{"formula": "aqueous conversion of [Ni(C2H4NO2)2(H2O)2] (octahedral, triplet, ligand bound by 2 amine N and 2 carboxyl O) to [Ni(C2H4NO2)2(H2O)3] (octahedral, triplet, ligand bound by 2 amine N and 1 carboxyl O)", "case": "balanced by liquid water; ligand, in any protonation state: glycinate", "xc": "ωB97M-V/SMD//B3LYP-D4 with no outer waters", "remark": "not checked against measurements", "change in standard Gibbs free energy at 25 °C [kJ/mol]": 28.3}
{"formula": "aqueous conversion of [In(C2H8N2)(H2O)4]³⁺ (octahedral, singlet, ligand bound by 2 amine N) to [In(C2H9N2)(OH)(H2O)4]³⁺ (octahedral, singlet, ligand bound by 1 amine N, protonated at amine N)", "case": "balanced by liquid water; ligand, in any protonation state: ethylenediamine", "xc": "ωB97M-V/SMD//B3LYP-D4 with 12 explicit outer waters and a learned potential's vibrations", "remark": "not checked against measurements; unsure by about 10 kJ/mol", "change in standard Gibbs free energy at 25 °C [kJ/mol]": 4.0}
{"formula": "aqueous conversion of [Ce(C2HO4)(H2O)7]²⁺ (capped square antiprismatic, doublet, ligand bound by 2 carboxyl O, protonated at carboxyl O) to [Ce(C2HO4)(H2O)8]²⁺ (tricapped trigonal prismatic, doublet, ligand bound by 1 carboxyl O, protonated at carboxyl O)", "case": "balanced by liquid water; ligand, in any protonation state: oxalate", "xc": "LC-ωPBE-D3(BJ)/SMD//B3LYP-D4 with no outer waters", "remark": "not checked against measurements", "change in standard Gibbs free energy at 25 °C [kJ/mol]": 14.9}
{"formula": "the aqueous conversion of [Sc(C3H2O4)(H2O)4]⁺ (octahedral, singlet, ligand bound by 2 carboxyl O) to [Sc(C3H2O4)(H2O)6]⁺ (square antiprismatic, singlet, ligand bound by 2 carboxyl O)", "case": "balanced by liquid water; ligand, in any protonation state: malonate", "xc": "ωB97M-V/SMD//B3LYP-D4 with 12 explicit outer waters and a learned potential's vibrations", "remark": "not checked against measurements; unsure by about 10 kJ/mol", "change in standard Gibbs free energy at 25 °C [kJ/mol]": 9.0}
{"formula": "aqueous conversion of [Fe(NH3)(H2O)5]²⁺ (octahedral, quintet) to [Fe(NH3)(H2O)4]²⁺ (trigonal bipyramidal, quintet)", "case": "stoichiometry completed with H₂O(l)", "xc": "LC-ωPBE-D3(BJ)/SMD//B3LYP-D4 with no outer waters", "remark": "not checked against measurements", "change in standard Gibbs free energy at 25 °C [kJ/mol]": 7.8}
{"formula": "aqueous conversion of [Co(C6H5O7)(H2O)3]⁻ (octahedral, quartet, ligand bound by 1 alcohol OH and 2 carboxyl O, protonated at coordinated alcohol O) to [Co(C6H5O7)(H2O)2]⁻ (trigonal bipyramidal, quartet, ligand bound by 1 alcohol OH and 2 carboxyl O, protonated at coordinated alcohol O)", "case": "balanced by liquid water; ligand, in any protonation state: citrate", "xc": "ωB97M-V/SMD//B3LYP-D4 with no outer waters", "remark": "not checked against measurements", "change in standard Gibbs free energy at 25 °C [kJ/mol]": 19.4}
{"formula": "aqueous conversion of [Ce(H3SiO4)(H2O)7]²⁺ (dodecahedral, doublet, ligand bound by 1 O, protonated at O ×3) to [Ce(H3SiO4)(H2O)6]²⁺ (capped trigonal prismatic, doublet, ligand bound by 1 O, protonated at O ×3)", "case": "balanced by liquid water; ligand, in any protonation state: silicate", "xc": "LC-ωPBE-D3(BJ)/SMD//B3LYP-D4 with no outer waters", "remark": "not checked against measurements", "change in standard Gibbs free energy at 25 °C [kJ/mol]": 0.4}
{"formula": "aqueous conversion of [Zn(C2H2N3)(H2O)5]⁺ (octahedral, singlet, ligand bound by 1 ring N) to [Zn(C2H3N3)(OH)(H2O)3]⁺ (trigonal bipyramidal, singlet, ligand bound by 1 ring N, protonated at ring N)", "case": "balanced by liquid water; ligand, in any protonation state: 1,2,3-triazole", "xc": "PBE0-D3(BJ)/SMD//B3LYP-D4 with no outer waters", "remark": "not checked against measurements", "change in standard Gibbs free energy at 25 °C [kJ/mol]": 14.6}